DFT results

Compound & Space group & Theory & Result & experiment \\
\hline
In2GaF5 & P4/mmm, no. 123 & DFT-HSE06 & calculated smallest direct gap 3.99 eV; calculated band gap including spin-orbit coupling 3.74 eV & - \\
C15H11Cl2NO4 & P-1 & DFT-HSE06 & calculated smallest direct gap 2.85 eV; calculated band gap including spin-orbit coupling 2.82 eV & - \\
zirconium trisulfide (ZrS3) & P21/m, no. 11 & DFT-HSE06 & calculated smallest direct gap 2.06 eV; calculated band gap including spin-orbit coupling 1.97 eV & smallest direct gap = 2.57 eV (ZrSe3 type, single crystal, E perpendicular to b, optical absorption), optical gap = 2.17 eV (monoclinic, single crystal, optical transmission) \\
CsBaMnO4 & Pnma, no. 62 & DFT-HSE06 & calculated smallest direct gap 3.52 eV & - \\
Ra2HfSe4 & I4/mmm, no. 139 & DFT-HSE06 & calculated smallest direct gap 1.39 eV; calculated band gap including spin-orbit coupling 1.18 eV; calculated minimum vertical band gap in the presence of SOC 1.18 eV & - \\
PtSeS & R-3m, no. 166 & DFT-HSE06 & calculated smallest direct gap 1.41 eV; calculated band gap including spin-orbit coupling 0.78 eV; calculated minimum vertical band gap in the presence of SOC 1.44 eV & - \\
zinc titanium nitride (ZnTiN2) & I-42d, no. 122 & GW (G0W0 from r2SCAN) & calculated smallest direct gap 3.74 eV; Z factor at the valence band edge 0.75; quasiparticle residue at the bottom of the conduction band 0.77; calculated band gap including spin-orbit coupling 2.89 eV; calculated minimum vertical band gap in the presence of SOC 3.73 eV & - \\
Sr4Cu2O7 & P21/c, no. 14 & GW (G0W0 from r2SCAN) & calculated smallest direct gap 2.13 eV; Z factor at the valence band edge 0.67; quasiparticle residue at the bottom of the conduction band 0.66; calculated band gap including spin-orbit coupling 1.99 eV; calculated minimum vertical band gap in the presence of SOC 2.13 eV & - \\